Computed values

F$_{2}$OSeY$_{2}$ (space group No. 166) by SevenNet-l3i5 (machine-learned potential) => atomic volume 16.0 Å³/atom
ordered Hf$_{0.75}$Zr$_{0.25}$N (space group No. 47) by r²SCAN => atomic volume 11.7 Å³/atom